Calculated properties

Calculations on ilmenite-type NiTiO3 (+4.5% uniaxial strain along [1-100]) with DFT-r2SCAN (remark: not the ground state) yield a lowest optical phonon at the zone centre (negative if imaginary) of 185.3 cm⁻¹.
Calculations on LaRuGe2 (space group R-3m) with DFT-HSE06 yield a lowest optical phonon at the zone centre (negative if imaginary) of 114.2 cm⁻¹.
With DFT-HSE06, we obtain for NbWAu2 (space group Pmmm) (on the lattice of NbWIr2) a computed band gap of 0.00 eV.
With DFT-PBEsol, we obtain for RbLiBr2 (space group P4/nmm) (remark: doubtful: the cell is unstable against strain in DFT) an elastic constant C11 of 16.87 GPa, an elastic constant C12 of 32.38 GPa, an elastic constant C13 of 4.83 GPa, an elastic constant C33 of 32.42 GPa and an elastic constant C44 of 4.66 GPa.
With r²SCAN+SOC, we obtain for CsMgAuTe2 (space group Cmme) (remark: doubtful) a hole mass (harmonic mean over directions) of 0.863 m_e.
With DFT-r2SCAN, we obtain for InGa4AlNSb5 (space group Cm) a density of states within about 0.4 eV of the Fermi level of 0.131 states/eV per atom.
With PET-OMAD-S (machine-learned potential), we obtain for Cs2AgIrCl6 (space group P-3m1) a bulk modulus of 9 GPa.
With DFT-HSE06, we obtain for AgGaZn5 (space group P4/mmm) a computed band gap of 0.00 eV.
Calculations on MgRh2NiC (space group P4/mmm) with DFT-PBEsol yield an energy of formation of -0.27 eV/atom.
With DFT-PBEsol, we obtain for AuCu3Zn4 (space group P4/mmm) (remark: without LO-TO splitting) a top optical phonon of 213 cm-1.
Calculations on TaZrS3Te (space group P3m1) with optB86b-vdW yield a volume of 22.5 Å³/atom.
Calculations on Ti2Ru (space group I4/mmm) with optB88-vdW yield a density of states within about 0.2 eV of the Fermi level of 0.982 states/eV per atom and a mean Fermi velocity of 3.150 10⁵ m/s.
Calculations on VTaNb (space group P3m1) (on the lattice of TiTaNb) with PBEsol+SOC yield a density of states within about 0.2 eV of the Fermi level of 1.653 states/eV per atom and a mean Fermi velocity of 2.834 10⁵ m/s.
With DFT-HSE06, we obtain for CaMgO2 (space group Pmmn) (+1.6% biaxial strain in the (001) plane) a computed smallest direct gap of 5.716 eV.
Calculations on RuPt2 (space group P-3m1) with PET-OMAD-S (machine-learned potential) yield an energy of formation of 0.04 eV/atom.
Calculations on Sr2Fe2OS2Cl2 (space group I4/mmm) (+2% uniaxial strain along [001], other dimensions held) with v2-sregTM yield a density of states within about 0.2 eV of the Fermi level of 0.431 states/eV per atom, a spin polarisation near the Fermi level of -57.39 % and a largest spin moment on one atom of 3.513 μB.
With PET-OMAD-S (machine-learned potential), we obtain for Ca4SSe3 (space group Cmmm) (-3.6% biaxial strain in the (001) plane, other dimensions held) an energy relative to the unstrained cell of 27.58 meV/atom and a mean in-plane stress, positive in tension of -5.460 GPa.
With PET-OMat-S (machine-learned potential), we obtain for Cs3LaLu2S6 (space group Cm) a lowest optical phonon at the zone centre (negative if imaginary) of 49.08 cm⁻¹.
With PET-MAD-S 1.6 (machine-learned potential), we obtain for GaBNP (space group P3m1) (at 8 GPa) a volume of 11.3 Å³/atom.
Calculations on beta-WB (-0.5% uniaxial strain along [001]) with DFT-HSE06 yield a density of states within about 0.2 eV of the Fermi level of 0.325 states/eV per atom and a mean Fermi velocity of 7.664 10⁵ m/s.
With rVV10, we obtain for NbOClBr2 (space group C2) a volume of 25.1 Å³/atom.
With PET-OMAD-S (machine-learned potential), we obtain for Pb6CdSe7 (space group I4/mmm) an elastic constant C44 of 8.89 GPa, a Poisson's ratio (Hill average) of 0.308, a longitudinal speed of sound in a polycrystal of 3.041 km/s, a transverse speed of sound in a polycrystal of 1.603 km/s and an elastic Debye temperature of 176.5 K.
Calculations on GaAl3Bi4 (space group P-4m2) (on the lattice of GaAl3Sb4) with sX-LDA (remark: doubtful: the gap is so narrow that the bands may be crossed or inverted) yield a computed smallest direct gap of 0.070 eV.
With DFT-HSE06, we obtain for brookite (TiO2) (+4.5% shear strain between [100] and [001]) (remark: without LO-TO splitting) a top optical phonon of 884 cm-1. Experiment gives unstrained TiO2 (rutile, P42/mnm) a highest zone-centre phonon of 826 cm⁻¹ (Raman-active B2g mode).
Calculations on ZrNiP (space group P-6m2) with DFT-PBEsol yield an elastic constant C13 of 116.2 GPa, an elastic constant C33 of 244.6 GPa, an elastic constant C44 of 115.0 GPa, a Drude plasma energy (mean over directions) of 4.436 eV, a Drude plasma energy (in the basal plane) of 4.343 eV and a Drude plasma energy (along c) of 4.617 eV.
With DFT-HSE06, we obtain for InBiS2 (space group R3m) a computed smallest direct gap of 1.230 eV and a hole mass (harmonic mean over directions) of 0.806 m_e.
Calculations on ZrNbGe2Sb2 (space group P4mm) (-3% biaxial strain in the (001) plane, other dimensions held) with DFT-r2SCAN yield a lowest optical phonon at the zone centre (negative if imaginary) of 113.4 cm⁻¹.
With SCAN, we obtain for BaSrTe2 (space group R3m) a computed smallest direct gap of 2.564 eV.
Calculations on MgZn3SeTe2S (space group Pm) with DFT-r2SCAN yield a volume of 25.8 Å³/atom.
With WC, we obtain for InTe (space group Fm-3m) (+1.5% shear strain between [001] and [110]) a density of states within about 0.2 eV of the Fermi level of 0.487 states/eV per atom and a mean Fermi velocity of 9.621 10⁵ m/s.
With DFT-r2SCAN, we obtain for TiNiCo5 (space group P4/mmm) (remark: doubtful) a computed band gap of 0.00 eV.
With SevenNet-l3i5 (machine-learned potential), we obtain for TaTi2MoCo2 (space group Fmm2) (remark: without LO-TO splitting) a top optical phonon of 308 cm-1.